Q: What does ωB97M-V/SMD//B3LYP-D4 give for the third transition state for Si–O bond cleavage in Si(OSiH3)F2-OSiH3 (SiO2 cluster model) by H2SO4 in water (3 further explicit waters, etchant at 1 mol/L, its parts already together, associative path; at this point: Si-O breaks and H transfer)?
A: The Si-O Wiberg bond order (bond to the leaving group) is 0.30, the intrinsic atomic orbital charge on the central Si is 1.99 e and the intrinsic atomic orbital charge on the leaving O is -0.84 e.

Q: What does ωB97M-V/SMD//B3LYP-D4 give for transition state 2 for aqueous-phase rupture of the Si–O bond by HF plus H3O⁺ in a SiF3-OSi(OH)F2 cluster representing SiO2 (3 further explicit waters, etchant at 1 mol/L, its parts already together, associative path; at this point: Si-O forms)?
A: The Si-O Wiberg bond order (bond to the leaving group) is 0.61, the intrinsic atomic orbital charge on the central Si is 2.05 e, the intrinsic atomic orbital charge on the leaving O is -1.02 e and the Si-O Wiberg bond order (forming bond) is 0.07.

Task: estimate the ωB97M-V/SMD//B3LYP-D4 result for the fourth transition state in the aqueous cleavage of the Si-O bond of Si(OH)2F-OSiH3 (a cluster model of SiO2) by water (3 further explicit waters, in pure water, associative path; at this point: Si-O breaks).
Answer: Si-O Wiberg bond order (bond to the leaving group) 0.22, intrinsic atomic orbital charge on the central Si 1.95 e and intrinsic atomic orbital charge on the leaving O -0.88 e

Task: estimate the ωB97M-V/SMD//B3LYP-D4 result for the third transition state in the aqueous cleavage of the Si-O bond of SiF3-OB(OH)2 (a cluster model of borosilicate glass) by HF with H3O⁺ (3 further explicit waters, etchant at 1 mol/L, its parts already together, associative path; at this point: Si-O breaks).
Answer: Si-O Wiberg bond order (bond to the leaving group) 0.04, intrinsic atomic orbital charge on the central Si 2.09 e and intrinsic atomic orbital charge on the leaving O -0.74 e

Q: What does ωB97M-V/SMD//B3LYP-D4 give for the first intermediate in the aqueous cleavage of the Si-O bond of Si(OSiH3)3-OH (a cluster model of SiO2) by F⁻ with NH4⁺ (3 further explicit waters, etchant at 1 mol/L, its parts already together, associative path; at this point: adduct)?
A: The Si-O Wiberg bond order (bond to the leaving group) is 0.69, the intrinsic atomic orbital charge on the central Si is 1.89 e, the intrinsic atomic orbital charge on the leaving O is -0.88 e and the Si-F Wiberg bond order (new bond) is 0.45.

Task: estimate the ωB97M-V/SMD//B3LYP-D4 result for the first transition state in the aqueous cleavage of the Si-O bond of Si(OH)3-OSi(OH)3 (a cluster model of SiO2) by water (helped by F⁻) (3 further explicit waters, etchant at 1 mol/L, associative path; at this point: Si-O forms and H transfer).
Answer: Si-O Wiberg bond order (bond to the leaving group) 0.65, intrinsic atomic orbital charge on the central Si 1.87 e, intrinsic atomic orbital charge on the leaving O -1.04 e and Si-O Wiberg bond order (forming bond) 0.47

Task: estimate the ωB97M-V/SMD//B3LYP-D4 result for the second transition state in the aqueous cleavage of the Si-O bond of Si(OSi(OH)3)(OH)2-OSi(OH)3 (a cluster model of SiO2) by F⁻ (3 further explicit waters, etchant at 1 mol/L, associative path; at this point: Si-O breaks).
Answer: Si-O Wiberg bond order (bond to the leaving group) 0.18, intrinsic atomic orbital charge on the central Si 1.96 e and intrinsic atomic orbital charge on the leaving O -1.06 e

Task: estimate the ωB97M-V/SMD//B3LYP-D4 result for the second transition state in the aqueous cleavage of the Si-O bond of Si(OH)3-OB(OH)2 (a cluster model of borosilicate glass) by acid hydrolysis with H3O⁺ (3 further explicit waters, etchant at 1 mol/L, associative path; at this point: Si-O breaks and H transfer).
Answer: Si-O Wiberg bond order (bond to the leaving group) 0.30, intrinsic atomic orbital charge on the central Si 1.90 e and intrinsic atomic orbital charge on the leaving O -0.70 e